## tetradymite (Bi2Te2S), temperature: 600, bands: hse06, doping: 20
r2SCAN's bands fitted to HSE06's (with spin-orbit coupling) results
E_g used (HSE06+SOC, < 0 for band overlap): 0.11 eV